Calculated properties

Sc₂VON₂ [Immm, no. 71] / derived from VASP (r2SCAN) and from the RPA on formation and cohesion (on r2SCAN's orbitals) / formation energy difference (RPA − DFT): 0.15 eV per atom
Cu₄I₃Br [Pm, no. 6] / derived from VASP (r2SCAN) and from the RPA on formation and cohesion (on r2SCAN's orbitals) / formation energy difference (RPA − DFT): -0.09 eV per atom